* antifluorite Be2C: r2SCAN change of the gap with temperature near 300 K at a fixed lattice, with r2SCAN's phonons -0.101 meV/K